DFT results

Meep, on r2SCAN run on Sc12Ni6Ge (No. 204) finished: WGP extinction ratio at 193 nm = 9.7 dB, pass-axis transmittance of the wire grid at 193 nm = 24 %